Ba4 Ga5 In1 Sr1 [P-6m2] by r²SCAN => electrons per atom (filled shells, Ba 5p) 5.9, band centre from the Fermi level (filled shells, Ba 5p) -14.30 eV, electrons per atom (filled shells, In 5s) 1.6, band centre from the Fermi level (filled shells, In 5s) -4.79 eV, electrons per atom (filled shells, In 5p) 3.6, band centre from the Fermi level (filled shells, In 5p) -0.62 eV
Rh1 Ru4 Zr5 [P4/mmm] by r²SCAN => electrons per atom (filled shells, Zr 4d) 2.9, band centre from the Fermi level (filled shells, Zr 4d) -3.09 eV, electrons per atom (filled shells, Ru 4d) 7.4, band centre from the Fermi level (filled shells, Ru 4d) -2.91 eV, electrons per atom (filled shells, Rh 4d) 8.3, band centre from the Fermi level (filled shells, Rh 4d) -3.40 eV
Ba1 Ga2 Pd1 Zn1 [I-4m2] by r²SCAN => electrons per atom (filled shells, Ga 4s) 1.5, band centre from the Fermi level (filled shells, Ga 4s) -6.23 eV, electrons per atom (filled shells, Ga 4p) 2.6, band centre from the Fermi level (filled shells, Ga 4p) -2.41 eV
Ba1 F8 Pd2 [C2/m] by r²SCAN => electrons per atom (filled shells, Ba 5p) 5.9, band centre from the valence band top (filled shells, Ba 5p) -9.86 eV, electrons per atom (filled shells, Pd 4d) 7.9, band centre from the valence band top (filled shells, Pd 4d) -2.55 eV, electrons per atom (filled shells, F 2p) 5.6, band centre from the valence band top (filled shells, F 2p) -3.09 eV
Nb1 Pt1 Ru1 Ta1 [Pmmm] by r²SCAN => electrons per atom (filled shells, Pt 5d) 8.7, band centre from the Fermi level (filled shells, Pt 5d) -4.24 eV
SrYCuSe2S [Cmcm] by r²SCAN => electrons per atom (filled shells, Y 4d) 1.9, electrons per atom (filled shells, Cu 3d) 9.7, band centre from the valence band top (filled shells, Cu 3d) -1.86 eV, electrons per atom (filled shells, Se 4p) 5.0, band centre from the valence band top (filled shells, Se 4p) -2.53 eV, electrons per atom (filled shells, S 3p) 5.0
C<sub>11</sub>H<sub>13</sub>FO<sub>4</sub> [C2] by r2SCAN+rVV10 => electrons per atom (filled shells, C 2p) 2.7, band centre from the valence band top (filled shells, C 2p) -4.93 eV, electrons per atom (filled shells, H 1s) 0.6, band centre from the valence band top (filled shells, H 1s) -5.68 eV, electrons per atom (filled shells, O 2p) 4.7, band centre from the valence band top (filled shells, O 2p) -4.05 eV
Ir2 La1 Zn9 [I4<sub>1</sub>/amd] by r²SCAN => electrons per atom (filled shells, La 5d) 2.9, band centre from the Fermi level (filled shells, La 5d) -2.49 eV, electrons per atom (filled shells, La 4f) 0.2, band centre from the Fermi level (filled shells, La 4f) -1.54 eV, electrons per atom (filled shells, Ir 5d) 8.6, band centre from the Fermi level (filled shells, Ir 5d) -2.57 eV